r²SCAN run on Hg₂S₃O₁₀ (space group P2/c) finished: D_calc = 4.58 g/cm3, decomposition energy ΔE_d (compound minus competing phases) = 23 meV atom⁻¹, crystal binding energy relative to isolated atoms = 3.64 eV/atom
r²SCAN run on KMnP (space group P4/nmm) finished: D_calc = 3.04 g/cm3, decomposition energy ΔE_d (compound minus competing phases) = -133 meV atom⁻¹, crystal binding energy relative to isolated atoms = 3.19 eV/atom
vdW-DF3-opt2 run on CsKO (space group C2/m) finished: D_calc = 3.61 g/cm3, decomposition energy ΔE_d (compound minus competing phases) = 46 meV atom⁻¹
r²SCAN+D4 run on (HF)(ClF) (space group Cmc2₁) finished: D_calc = 2.04 g/cm3, decomposition energy ΔE_d (compound minus competing phases) = 72 meV atom⁻¹
r²SCAN+D4 run on N₂S₃O (space group Cc) finished: D_calc = 2.10 g/cm3, decomposition energy ΔE_d (compound minus competing phases) = 388 meV atom⁻¹
rev-vdW-DF2 run on Zr₂ONI₂ (space group Pmm2) finished: D_calc = 5.32 g/cm3, decomposition energy ΔE_d (compound minus competing phases) = 120 meV atom⁻¹, total density of states (TDOS) at E_F = 0.14 per eV per atom
r²SCAN+rVV10 run on LuCuCd₂Se₄ (space group R3m) finished: D_calc = 6.43 g/cm3, decomposition energy ΔE_d (compound minus competing phases) = 42 meV atom⁻¹, crystal binding energy relative to isolated atoms = 3.77 eV/atom
rev-vdW-DF2 run on MgGa₂Te₄ (space group I4̄) finished: D_calc = 4.94 g/cm3, decomposition energy ΔE_d (compound minus competing phases) = -4 meV atom⁻¹
r²SCAN+rVV10 run on AsSeI (space group P3m1) finished: D_calc = 5.43 g/cm3, decomposition energy ΔE_d (compound minus competing phases) = 38 meV atom⁻¹, crystal binding energy relative to isolated atoms = 2.55 eV/atom
r²SCAN run on Zr6Ni6TlPb5 (space group C222) finished: D_calc = 9.96 g/cm3, decomposition energy ΔE_d (compound minus competing phases) = 29 meV atom⁻¹, crystal binding energy relative to isolated atoms = 4.79 eV/atom, total density of states (TDOS) at E_F = 0.33 per eV per atom
PBEsol run on LiCuBe₂ (space group Fm3̄m) finished: D_calc = 3.82 g/cm3, total density of states (TDOS) at E_F = 0.27 per eV per atom
r²SCAN run on Ba4ZnSn2WO12 (space group P4/mmm) finished: D_calc = 7.34 g/cm3, decomposition energy ΔE_d (compound minus competing phases) = 40 meV atom⁻¹, crystal binding energy relative to isolated atoms = 5.45 eV/atom